DFT results

GGA-PBEsol predicts that Pb5S3Te2 (space group R-3m) (-1.6% biaxial strain in the (0001) plane) has a total energy per atom referenced to zero strain of 3.530 meV/atom and an average in-plane stress (tensile positive) of -1.228 GPa.

r²SCAN gives AlN (aluminum nitride) (+2.4% biaxial strain in the (0001) plane) a total energy per atom referenced to zero strain of 17.23 meV/atom and an average in-plane stress (tensile positive) of 10.61 GPa.

GGA-PBE predicts that Al₄As₃Sb (space group R3m) (+2% biaxial strain in the (0001) plane, other dimensions held) has a total energy per atom referenced to zero strain of 8.922 meV/atom and an average in-plane stress (tensile positive) of 2.758 GPa.

GGA-PBEsol predicts that 2H-silicon (+2.4% uniaxial strain along [1-100]) has a total energy per atom referenced to zero strain of 5.811 meV/atom and a uniaxial stress (tension positive) of 3.915 GPa.

PET-OMAD-S (machine-learned potential) predicts that Al₂ScYN₄ (space group Pmm2) (-4.5% uniaxial strain along [100], other dimensions held) has a total energy per atom referenced to zero strain of 33.49 meV/atom and a uniaxial stress (tension positive) of -23.38 GPa.

CHGNet 0.3.0 (machine-learned potential) predicts that ZrMoC2 (space group R-3m) (-2.4% uniaxial strain along [0001]) has a total energy per atom referenced to zero strain of 3.083 meV/atom and a uniaxial stress (tension positive) of -3.587 GPa.

LDA predicts that Zn₂CdO₃ (space group Cm) (+2.25% shear strain between [100] and [010]) has a total energy per atom referenced to zero strain of 0.507 meV/atom and a σ_shear of 0.565 GPa.

PET-OMat-S (machine-learned potential) gives MnCo₂Fe₃ (space group P3̄m1) (+2% biaxial strain in the (10-10) plane) a total energy per atom referenced to zero strain of 9.155 meV/atom and an average in-plane stress (tensile positive) of 6.125 GPa.